crystal & space group & case & functional & remark & result \\
\hline
magnesium sesquicarbide (Mg2C3) & C2/m, #12 & Ca substituting for Mg, sublattice concentration 1/24 & LDA & doubtful: it includes the strain energy of another functional's geometry & substitution energy E_sub -0.71 eV \\
RbMnO2 & P-1 & S substituting for O (site 4 of 6), 1 in 12 & HISS & not the ground state & calculated largest gap near EF 3.459 eV; calculated gap between the highest occupied and lowest unoccupied levels 3.459 eV; net spin magnetic moment per cell 24 Bohr magnetons; largest on-site spin moment 3.488 Bohr magnetons \\